Computed values

MACE-MPA-0 (machine-learned potential) predicts that Ni$_2$InGe [Fm$\bar{3}$m] (remark: without LO-TO splitting) has a top optical phonon of 167 cm-1.